Relaxed structures from a DFT study of atomic C adsorbed on Co/Si-terminated CoSi(100) precovered with 3.4 CO per nm²

They can include metastable forms and reference structures, such as a clean host or a free molecule. Learned potentials proposed many of the starting structures, and made any amorphous part.

A slab (C5Co48O4Si48), relaxed in rev-vdW-DF2 with the first 48 atoms held:
105
Lattice="12.4992 0 0 -3.1248 9.3744 0 0 0 22.5" pbc="T T F"
Co 0 2.219 6
Co 6.25 2.219 6
Co 3.125 5.344 6
Co 9.374 5.344 6
Co 0 8.469 6
Co 6.25 8.469 6
Si 0.983 0 6.055
Si 7.232 0 6.055
Si 4.107 3.125 6.055
Si 10.357 3.125 6.055
Si 0.983 6.25 6.055
Si 7.232 6.25 6.055
Si 4.687 0.58 6.874
Si 10.937 0.58 6.874
Co 2.468 1.562 6.929
Co 8.718 1.562 6.929
Si 1.562 3.704 6.874
Si 7.812 3.704 6.874
Co -0.657 4.687 6.929
Co 5.593 4.687 6.929
Si -1.562 6.829 6.874
Si 4.687 6.829 6.874
Co 2.468 7.812 6.929
Co 8.718 7.812 6.929
Co 4.687 2.468 8.21
Co 10.937 2.468 8.21
Co 1.562 5.593 8.21
Co 7.812 5.593 8.21
Co -1.562 8.718 8.21
Co 4.687 8.718 8.21
Si 0.58 1.562 8.264
Si 6.829 1.562 8.264
Si 3.704 4.687 8.264
Si 9.954 4.687 8.264
Si 0.58 7.812 8.264
Si 6.829 7.812 8.264
Co 5.344 0 9.139
Co 11.594 0 9.139
Si 3.125 0.983 9.084
Si 9.374 0.983 9.084
Co 2.219 3.125 9.139
Co 8.469 3.125 9.139
Si 0 4.107 9.084
Si 6.25 4.107 9.084
Co -0.906 6.25 9.139
Co 5.344 6.25 9.139
Si 3.125 7.232 9.084
Si 9.374 7.232 9.084
Co 0.014 2.221 10.441
Co 6.264 2.226 10.424
Co 3.135 5.325 10.413
Co 9.395 5.358 10.418
Co 0.015 8.468 10.427
Co 6.25 8.47 10.414
Si 0.985 0.023 10.476
Si 7.225 0.003 10.495
Si 4.117 3.111 10.504
Si 10.364 3.154 10.483
Si 0.982 6.256 10.499
Si 7.236 6.258 10.48
Si 10.92 0.567 11.283
Co 8.718 1.581 11.33
Si 1.572 3.706 11.284
Si 7.83 3.702 11.285
Co 5.591 4.693 11.343
Si -1.542 6.834 11.296
Si 4.692 6.811 11.296
Co 2.492 7.769 11.292
Co 8.69 7.824 11.333
Si 4.676 0.543 11.354
Co 2.526 1.555 11.352
Co -0.661 4.714 11.354
Co 4.801 2.479 12.636
Co 10.924 2.46 12.596
Co 1.62 5.595 12.61
Co 7.861 5.571 12.585
Co -1.606 8.731 12.578
Co 4.731 8.688 12.61
Si 6.907 1.505 12.846
Si 0.439 1.557 12.81
Si 6.835 7.725 12.848
Si 3.724 4.637 12.88
Si 9.987 4.643 12.885
Si 0.615 7.824 12.897
C 2.137 1.085 13.324
Si 9.411 0.887 13.431
Co 2.183 3.054 13.382
Si 6.356 4.02 13.441
Si 9.433 7.135 13.414
Co 2.32 9.251 13.433
Si 0.082 4.065 13.478
Si 3.205 7.14 13.45
Co 8.504 3.017 13.567
Co 5.381 6.099 13.563
Co -0.893 6.171 13.559
Co 8.427 9.228 13.556
Si 3.773 1.101 14.099
C 8.606 3.159 15.31
C 5.455 6.227 15.309
C -0.769 6.318 15.305
C 8.552 9.34 15.305
O -0.687 6.444 16.45
O 11.757 0.062 16.452
O 8.684 3.27 16.457
O 5.519 6.328 16.458

A slab (C5Co48O4Si48), relaxed in rev-vdW-DF2 with the first 48 atoms held:
105
Lattice="12.4992 0 0 -3.1248 9.3744 0 0 0 22.5" pbc="T T F"
Co 0 2.219 6
Co 6.25 2.219 6
Co 3.125 5.344 6
Co 9.374 5.344 6
Co 0 8.469 6
Co 6.25 8.469 6
Si 0.983 0 6.055
Si 7.232 0 6.055
Si 4.107 3.125 6.055
Si 10.357 3.125 6.055
Si 0.983 6.25 6.055
Si 7.232 6.25 6.055
Si 4.687 0.58 6.874
Si 10.937 0.58 6.874
Co 2.468 1.562 6.929
Co 8.718 1.562 6.929
Si 1.562 3.704 6.874
Si 7.812 3.704 6.874
Co -0.657 4.687 6.929
Co 5.593 4.687 6.929
Si -1.562 6.829 6.874
Si 4.687 6.829 6.874
Co 2.468 7.812 6.929
Co 8.718 7.812 6.929
Co 4.687 2.468 8.21
Co 10.937 2.468 8.21
Co 1.562 5.593 8.21
Co 7.812 5.593 8.21
Co -1.562 8.718 8.21
Co 4.687 8.718 8.21
Si 0.58 1.562 8.264
Si 6.829 1.562 8.264
Si 3.704 4.687 8.264
Si 9.954 4.687 8.264
Si 0.58 7.812 8.264
Si 6.829 7.812 8.264
Co 5.344 0 9.139
Co 11.594 0 9.139
Si 3.125 0.983 9.084
Si 9.374 0.983 9.084
Co 2.219 3.125 9.139
Co 8.469 3.125 9.139
Si 0 4.107 9.084
Si 6.25 4.107 9.084
Co -0.906 6.25 9.139
Co 5.344 6.25 9.139
Si 3.125 7.232 9.084
Si 9.374 7.232 9.084
Co 0.009 2.232 10.423
Co 6.27 2.212 10.408
Co 3.14 5.342 10.441
Co 9.385 5.354 10.431
Co 0.012 8.448 10.418
Co 6.257 8.468 10.413
Si 0.982 0.002 10.478
Si 7.237 0.01 10.482
Si 4.123 3.1 10.452
Si 10.364 3.152 10.491
Si 0.998 6.26 10.532
Si 7.232 6.26 10.494
Si 4.672 0.574 11.284
Si 10.945 0.57 11.289
Co 2.473 1.538 11.272
Co 8.712 1.574 11.33
Si 1.565 3.687 11.308
Si 7.826 3.702 11.297
Co 5.609 4.667 11.295
Si -1.546 6.824 11.294
Si 4.678 6.832 11.312
Co 8.7 7.817 11.349
Co -0.631 4.707 11.364
Co 2.456 7.846 11.395
Co 4.743 2.432 12.594
Co 10.964 2.453 12.582
Co 7.835 5.579 12.625
Co -1.532 8.712 12.585
Co 4.771 8.761 12.6
Co 1.712 5.542 12.688
Si 0.586 1.514 12.834
Si 6.86 1.556 12.849
Si 3.801 4.443 12.758
Si 9.98 4.636 12.871
Si 6.838 7.738 12.892
Si 0.595 7.807 12.896
Si 3.124 0.942 13.431
Si 9.467 0.903 13.431
Co 2.143 3.031 13.446
Si 6.325 4.037 13.448
Si 9.451 7.144 13.43
Si 0.054 4.015 13.477
Co 5.275 6.161 13.452
Co 5.292 0.05 13.603
Co 8.507 3.001 13.56
Co -0.888 6.161 13.559
Si 3.231 7.541 13.626
Co 8.491 9.248 13.556
C 3.335 5.785 13.881
C 11.726 0.025 15.3
C 5.396 0.394 15.319
C 8.577 3.117 15.31
C -0.729 6.308 15.301
O 11.805 0.145 16.446
O 5.47 0.649 16.442
O -0.619 6.433 16.444
O 8.634 3.212 16.459

A slab (C5Co48O4Si48), relaxed in rev-vdW-DF2 with the first 48 atoms held:
105
Lattice="12.4992 0 0 -3.1248 9.3744 0 0 0 22.5" pbc="T T F"
Co 0 2.219 6
Co 6.25 2.219 6
Co 3.125 5.344 6
Co 9.374 5.344 6
Co 0 8.469 6
Co 6.25 8.469 6
Si 0.983 0 6.055
Si 7.232 0 6.055
Si 4.107 3.125 6.055
Si 10.357 3.125 6.055
Si 0.983 6.25 6.055
Si 7.232 6.25 6.055
Si 4.687 0.58 6.874
Si 10.937 0.58 6.874
Co 2.468 1.562 6.929
Co 8.718 1.562 6.929
Si 1.562 3.704 6.874
Si 7.812 3.704 6.874
Co -0.657 4.687 6.929
Co 5.593 4.687 6.929
Si -1.562 6.829 6.874
Si 4.687 6.829 6.874
Co 2.468 7.812 6.929
Co 8.718 7.812 6.929
Co 4.687 2.468 8.21
Co 10.937 2.468 8.21
Co 1.562 5.593 8.21
Co 7.812 5.593 8.21
Co -1.562 8.718 8.21
Co 4.687 8.718 8.21
Si 0.58 1.562 8.264
Si 6.829 1.562 8.264
Si 3.704 4.687 8.264
Si 9.954 4.687 8.264
Si 0.58 7.812 8.264
Si 6.829 7.812 8.264
Co 5.344 0 9.139
Co 11.594 0 9.139
Si 3.125 0.983 9.084
Si 9.374 0.983 9.084
Co 2.219 3.125 9.139
Co 8.469 3.125 9.139
Si 0 4.107 9.084
Si 6.25 4.107 9.084
Co -0.906 6.25 9.139
Co 5.344 6.25 9.139
Si 3.125 7.232 9.084
Si 9.374 7.232 9.084
Co 0.009 2.217 10.443
Co 6.268 2.223 10.421
Co 3.135 5.339 10.421
Co 9.393 5.338 10.409
Co 0.01 8.465 10.427
Co 6.253 8.472 10.413
Si 0.983 0.006 10.489
Si 7.232 0.014 10.49
Si 4.117 3.121 10.491
Si 10.36 3.148 10.486
Si 0.982 6.265 10.501
Si 7.236 6.25 10.471
Si 4.684 0.566 11.327
Si 10.916 0.551 11.292
Co 8.722 1.577 11.349
Si 1.573 3.705 11.283
Si 7.829 3.702 11.285
Co 5.592 4.702 11.336
Si -1.558 6.824 11.301
Si 4.705 6.822 11.278
Co 2.464 7.824 11.345
Co 8.713 7.781 11.28
Co 2.529 1.532 11.38
Co -0.662 4.714 11.353
Co 4.818 2.487 12.616
Co 10.903 2.483 12.605
Co 1.608 5.592 12.613
Co 7.859 5.579 12.579
Co -1.608 8.7 12.61
Co 4.72 8.687 12.59
Si 6.907 1.5 12.831
Si 0.416 1.627 12.766
Si 6.844 7.756 12.842
Si 3.729 4.628 12.859
Si 9.973 4.658 12.887
Si 0.603 7.793 12.886
C 2.019 1.047 13.391
Co 2.186 3.054 13.382
Si 6.348 4.045 13.437
Si 3.215 7.084 13.404
Si 9.395 7.166 13.424
Co 8.4 9.291 13.405
Si 9.438 0.895 13.49
Si 0.075 4.071 13.488
Co 8.471 3.033 13.566
Co 5.369 6.13 13.551
Co -0.901 6.155 13.57
Co 2.36 9.213 13.626
Si 3.713 1.15 13.928
C 8.57 3.152 15.314
C -0.826 6.292 15.317
C 5.49 6.272 15.294
C 2.822 9.216 15.316
O 5.574 6.382 16.441
O 3.161 9.232 16.42
O 8.638 3.253 16.462
O -0.768 6.404 16.466

A slab (C5Co48O4Si48), relaxed in rev-vdW-DF2 with the first 48 atoms held:
105
Lattice="12.4992 0 0 -3.1248 9.3744 0 0 0 22.5" pbc="T T F"
Co 0 2.219 6
Co 6.25 2.219 6
Co 3.125 5.344 6
Co 9.374 5.344 6
Co 0 8.469 6
Co 6.25 8.469 6
Si 0.983 0 6.055
Si 7.232 0 6.055
Si 4.107 3.125 6.055
Si 10.357 3.125 6.055
Si 0.983 6.25 6.055
Si 7.232 6.25 6.055
Si 4.687 0.58 6.874
Si 10.937 0.58 6.874
Co 2.468 1.562 6.929
Co 8.718 1.562 6.929
Si 1.562 3.704 6.874
Si 7.812 3.704 6.874
Co -0.657 4.687 6.929
Co 5.593 4.687 6.929
Si -1.562 6.829 6.874
Si 4.687 6.829 6.874
Co 2.468 7.812 6.929
Co 8.718 7.812 6.929
Co 4.687 2.468 8.21
Co 10.937 2.468 8.21
Co 1.562 5.593 8.21
Co 7.812 5.593 8.21
Co -1.562 8.718 8.21
Co 4.687 8.718 8.21
Si 0.58 1.562 8.264
Si 6.829 1.562 8.264
Si 3.704 4.687 8.264
Si 9.954 4.687 8.264
Si 0.58 7.812 8.264
Si 6.829 7.812 8.264
Co 5.344 0 9.139
Co 11.594 0 9.139
Si 3.125 0.983 9.084
Si 9.374 0.983 9.084
Co 2.219 3.125 9.139
Co 8.469 3.125 9.139
Si 0 4.107 9.084
Si 6.25 4.107 9.084
Co -0.906 6.25 9.139
Co 5.344 6.25 9.139
Si 3.125 7.232 9.084
Si 9.374 7.232 9.084
Co 0.015 2.202 10.438
Co 6.266 2.225 10.42
Co 3.132 5.343 10.427
Co 9.396 5.357 10.42
Co 0.01 8.463 10.429
Co 6.254 8.465 10.408
Si 0.982 0.011 10.49
Si 7.23 0.011 10.486
Si 4.117 3.124 10.488
Si 10.362 3.147 10.472
Si 0.983 6.262 10.507
Si 7.241 6.259 10.48
Si 4.679 0.568 11.333
Si 10.919 0.562 11.282
Co 8.717 1.582 11.321
Si 1.564 3.704 11.287
Si 7.829 3.705 11.284
Co -0.641 4.675 11.305
Co 5.589 4.701 11.338
Si -1.55 6.816 11.299
Si 4.707 6.821 11.278
Co 2.533 1.548 11.362
Co 2.467 7.826 11.355
Co 8.694 7.817 11.353
Co 4.821 2.491 12.618
Co 10.91 2.469 12.584
Co 1.601 5.595 12.628
Co 7.851 5.57 12.583
Co -1.607 8.719 12.6
Co 4.725 8.686 12.593
Si 6.905 1.506 12.819
Si 0.419 1.588 12.802
Si 3.722 4.627 12.851
Si 9.985 4.655 12.879
Si 6.835 7.728 12.854
Si 0.606 7.812 12.902
C 2.083 1.056 13.338
Si 9.409 0.892 13.423
Co 2.18 3.05 13.386
Si 6.354 4.037 13.438
Co -0.929 6.2 13.413
Si 3.214 7.087 13.412
Si 0.053 4.087 13.478
Si 9.447 7.13 13.47
Co 8.415 9.248 13.544
Co 8.489 3.02 13.563
Co 5.364 6.117 13.564
Co 2.365 9.226 13.624
Si 3.739 1.202 13.999
C 11.684 0.002 15.292
C 8.619 3.176 15.305
C 5.472 6.256 15.308
C 2.818 9.202 15.316
O 11.78 0.121 16.436
O 8.709 3.297 16.45
O 3.149 9.2 16.423
O 5.554 6.372 16.455

A slab (C5Co48O4Si48), relaxed in rev-vdW-DF2 with the first 48 atoms held:
105
Lattice="12.4992 0 0 -3.1248 9.3744 0 0 0 22.5" pbc="T T F"
Co 0 2.219 6
Co 6.25 2.219 6
Co 3.125 5.344 6
Co 9.374 5.344 6
Co 0 8.469 6
Co 6.25 8.469 6
Si 0.983 0 6.055
Si 7.232 0 6.055
Si 4.107 3.125 6.055
Si 10.357 3.125 6.055
Si 0.983 6.25 6.055
Si 7.232 6.25 6.055
Si 4.687 0.58 6.874
Si 10.937 0.58 6.874
Co 2.468 1.562 6.929
Co 8.718 1.562 6.929
Si 1.562 3.704 6.874
Si 7.812 3.704 6.874
Co -0.657 4.687 6.929
Co 5.593 4.687 6.929
Si -1.562 6.829 6.874
Si 4.687 6.829 6.874
Co 2.468 7.812 6.929
Co 8.718 7.812 6.929
Co 4.687 2.468 8.21
Co 10.937 2.468 8.21
Co 1.562 5.593 8.21
Co 7.812 5.593 8.21
Co -1.562 8.718 8.21
Co 4.687 8.718 8.21
Si 0.58 1.562 8.264
Si 6.829 1.562 8.264
Si 3.704 4.687 8.264
Si 9.954 4.687 8.264
Si 0.58 7.812 8.264
Si 6.829 7.812 8.264
Co 5.344 0 9.139
Co 11.594 0 9.139
Si 3.125 0.983 9.084
Si 9.374 0.983 9.084
Co 2.219 3.125 9.139
Co 8.469 3.125 9.139
Si 0 4.107 9.084
Si 6.25 4.107 9.084
Co -0.906 6.25 9.139
Co 5.344 6.25 9.139
Si 3.125 7.232 9.084
Si 9.374 7.232 9.084
Co 0.004 2.203 10.405
Co 6.264 2.213 10.415
Co 3.14 5.355 10.425
Co 9.401 5.358 10.422
Co 0.013 8.464 10.426
Co 6.231 8.462 10.446
Si 4.111 3.138 10.463
Si 10.364 3.128 10.48
Si 0.989 6.256 10.502
Si 7.237 6.264 10.486
Si 4.1 9.347 10.536
Si -2.141 9.373 10.498
Si 4.674 0.575 11.259
Si 10.942 0.565 11.292
Co 2.453 1.569 11.334
Co 8.72 1.56 11.342
Si 1.551 3.68 11.292
Si 7.845 3.706 11.27
Co -0.64 4.66 11.291
Co 5.6 4.7 11.317
Si -1.542 6.816 11.306
Si 4.696 6.842 11.333
Co 8.707 7.815 11.35
Co 2.488 7.779 11.402
Co 10.981 2.449 12.588
Co 4.723 2.486 12.565
Co 1.593 5.536 12.613
Co 7.871 5.565 12.578
Co -1.519 8.725 12.611
Si 6.846 1.628 12.759
Si 3.736 4.543 12.791
Co 4.63 8.687 12.833
Si 0.586 1.508 12.87
Si 9.997 4.647 12.864
Si 6.855 7.738 12.861
Si 0.622 7.808 12.881
Co 5.326 0.128 13.426
Si 9.446 0.896 13.444
Si 0.035 4.046 13.442
Si 6.358 4.008 13.42
Co -0.913 6.187 13.414
Si 3.19 0.938 13.469
Co 8.51 3.014 13.546
Co 5.434 6.067 13.536
Si 9.479 7.143 13.462
Co 2.211 3 13.558
Si 3.216 6.757 13.58
Co 8.462 9.258 13.555
C 3.329 8.44 14.229
C 11.711 0.007 15.303
C 2.331 3.145 15.304
C 8.649 3.169 15.289
C 5.562 6.3 15.272
O 11.799 0.112 16.45
O 2.42 3.26 16.449
O 8.743 3.285 16.433
O 5.664 6.47 16.408

A slab (C4Co48O4Si48), relaxed in rev-vdW-DF2 with the first 48 atoms held:
104
Lattice="12.4992 0 0 -3.1248 9.3744 0 0 0 22.5" pbc="T T F"
Co 0 2.219 6
Co 6.25 2.219 6
Co 3.125 5.344 6
Co 9.374 5.344 6
Co 0 8.469 6
Co 6.25 8.469 6
Si 0.983 0 6.055
Si 7.232 0 6.055
Si 4.107 3.125 6.055
Si 10.357 3.125 6.055
Si 0.983 6.25 6.055
Si 7.232 6.25 6.055
Si 4.687 0.58 6.874
Si 10.937 0.58 6.874
Co 2.468 1.562 6.929
Co 8.718 1.562 6.929
Si 1.562 3.704 6.874
Si 7.812 3.704 6.874
Co -0.657 4.687 6.929
Co 5.593 4.687 6.929
Si -1.562 6.829 6.874
Si 4.687 6.829 6.874
Co 2.468 7.812 6.929
Co 8.718 7.812 6.929
Co 4.687 2.468 8.21
Co 10.937 2.468 8.21
Co 1.562 5.593 8.21
Co 7.812 5.593 8.21
Co -1.562 8.718 8.21
Co 4.687 8.718 8.21
Si 0.58 1.562 8.264
Si 6.829 1.562 8.264
Si 3.704 4.687 8.264
Si 9.954 4.687 8.264
Si 0.58 7.812 8.264
Si 6.829 7.812 8.264
Co 5.344 0 9.139
Co 11.594 0 9.139
Si 3.125 0.983 9.084
Si 9.374 0.983 9.084
Co 2.219 3.125 9.139
Co 8.469 3.125 9.139
Si 0 4.107 9.084
Si 6.25 4.107 9.084
Co -0.906 6.25 9.139
Co 5.344 6.25 9.139
Si 3.125 7.232 9.084
Si 9.374 7.232 9.084
Co 0.018 2.229 10.425
Co 6.257 2.224 10.427
Co 3.135 5.332 10.419
Co 9.389 5.348 10.419
Co 0.015 8.461 10.42
Co 6.257 8.476 10.423
Si 0.986 0.006 10.484
Si 7.232 0.002 10.497
Si 4.109 3.122 10.505
Si 10.365 3.136 10.491
Si 0.984 6.246 10.495
Si 7.235 6.259 10.487
Si 4.691 0.562 11.306
Si 10.953 0.572 11.293
Co 2.49 1.527 11.31
Co 8.706 1.57 11.348
Si 1.578 3.686 11.304
Si 7.83 3.696 11.292
Co 5.59 4.694 11.347
Si -1.546 6.817 11.293
Si 4.694 6.819 11.303
Co 2.484 7.783 11.299
Co 8.704 7.821 11.338
Co -0.654 4.69 11.359
Co 10.974 2.443 12.591
Co 4.738 2.472 12.633
Co 1.616 5.6 12.615
Co 7.862 5.571 12.594
Co -1.532 8.697 12.582
Co 4.73 8.701 12.621
Si 0.607 1.508 12.864
Si 6.855 1.504 12.879
Si 3.725 4.649 12.88
Si 9.98 4.618 12.863
Si 6.85 7.743 12.862
Si 0.591 7.779 12.863
Si 9.455 0.887 13.431
Co 2.199 3.051 13.408
Si 6.341 4.018 13.434
Si 9.448 7.141 13.422
Si 3.185 7.183 13.441
Co 2.196 9.3 13.417
Si 3.207 0.916 13.468
Si 0.102 4.018 13.47
Co 8.501 2.998 13.568
Co -0.9 6.138 13.552
Co 5.381 6.114 13.565
Co 8.488 9.248 13.56
C 11.737 0.025 15.305
C 8.599 3.145 15.313
C -0.788 6.263 15.3
C 5.443 6.251 15.312
O -0.716 6.365 16.448
O 11.823 0.141 16.45
O 8.678 3.268 16.459
O 5.498 6.362 16.46
